Calculated properties

We ran RPBE on r2SCAN geometries on an additional zirconium atom in the amorphous W64B20N16 matrix (largest interstitial voids as initial sites, relaxed, arithmetic mean over sites) (remark: the same calculation in r2SCAN missed its lab check; a learned potential made the glass; other atoms move most in some hops; single hops understate the barrier to diffusion) and found that its minimum single-hop barrier is 2.62 eV and its transition-state solution energy for the easiest hop, relative to bulk zirconium is 2.35 eV.